Crystal; Space group; Method; Result
LiV6O7; C2/m; DFT (r2SCAN); "elongation of the Wulff shape 1.03; flatness of the minimum-surface-energy crystal shape 1; area-averaged γ of the equilibrium crystal shape (ECS) 1.35 J/m2; E_f of a 5 nm nanoparticle -2.213 eV per atom; equilibrium morphology sphericity 0.82"
BaNb7O9; P4/mmm; DFT (r2SCAN); "elongation of the Wulff shape 1; flatness of the minimum-surface-energy crystal shape 1.36; surface area fraction of the dominant form on the equilibrium crystal shape 52 %; area-averaged γ of the equilibrium crystal shape (ECS) 1.38 J/m2; E_f of a 5 nm nanoparticle -2.354 eV per atom"